| crystal | symmetry | case | method | remark | bulk modulus [GPa] |
|---|---|---|---|---|---|
| InGa5Al2P8 | R3m | - | DFT-PBEsol | - | 82 |
| Tl2O2ClI | Pmm2 | - | rVV10 | - | 33 |
| Zn3PI3 | Pm | - | PET-MAD-S 1.6+D3(BJ) (machine-learned potential) | - | 31 |
| K2Mg2SbP | P4mm | 1 + 1 superlattice | DFT-PBEsol | - | 27 |
| NbNi2 | Cmcm | - | DFT-HSE06 | doubtful | 221 |
| InGa3PBi3 | P3m1 | - | PET-OMAD-S (machine-learned potential) | - | 42 |
| CdInPSe | R3m | - | DFT-PBEsol | - | 59 |
| Hf3Ag | P4/mmm | - | DFT-HSE06 | - | 107 |
| HfNb2CN2 | I4mm | - | DFT-PBEsol | - | 297 |
| LaSc2RhZn2 | I4mm | - | DFT-PBEsol | - | 81 |
| thortveitite-type indium pyrosilicate | - | - | PET-OMAD-S (machine-learned potential) | - | 158 |
| Co4Cu5 | I4/mmm | - | DFT-PBEsol | - | 196 |
| In2GeS | I-42d | - | PET-MAD-S 1.6 (machine-learned potential) | - | 55 |
| YLaSi2 | Amm2 | - | DFT-PBEsol | - | 82 |
| SrLaSi2 | Cmcm | - | DFT-PBEsol | - | 53 |
| CaNiCuSi2 | I-4m2 | - | DFT-HSE06 | - | 105 |
| SrRuP | P4/nmm | - | DFT-PBEsol | - | 44 |
| ScMo5 | Cmmm | - | DFT-PBEsol | - | 220 |
| Mg4TeS2Se | Pmm2 | - | optB88-vdW | - | 48 |
| LaTi2Zn4 | I4/mmm | - | PET-OMat-S (machine-learned potential) | - | 73 |
| Rb2NaLiSe2 | P-4m2 | - | DFT-PBEsol | - | 23 |
| MgY3N | Pm-3m | - | MACE-MPA-0 (machine-learned potential) | - | 71 |
| InGa2B2Sb5 | R3m | - | DFT-PBEsol | - | 60 |
| Cu2ScAlSe4 | I-42m | - | PET-OMat-S (machine-learned potential) | - | 62 |